First-principles data

## monoclinic MgCaO$_4$ (P2$_1$/c)
DFT-LDA results
remark: doubtful: it includes the strain energy of another functional's geometry
mixing energy relative to MgO$_2$ and CaO$_2$ in the Pa$\bar{3}$ structure: 17.47 meV/atom